Calculated properties

## Ru(0001) with adsorbed CH3C(CH)CHC(CH2)CH3
rev-vdW-DF2 results
shortest bond from adsorbate C to surface Ru: 2.05 Å
shortest bond from adsorbate H to surface Ru: 1.93 Å
longest C-H bond length within the adsorbate: 1.17 Å
longest C-C bond length within the adsorbate: 1.51 Å